{"compound": "Zn3GeO", "space_group": "Pm-3m, No. 221", "method": "DFT (r2SCAN)", "ρ [g cm⁻³]": 6.576, "mean nearest-neighbour distance [Å]": 2.252, "a-axis length [Å]": 4.158, "average nearest-neighbor distance at the 2-coordinate Zn site [Å]": 2.079}
{"compound": "CuAl2-type FeGe2", "method": "SCAN+rVV10", "magnetic moment [μB/atom]": 0.5}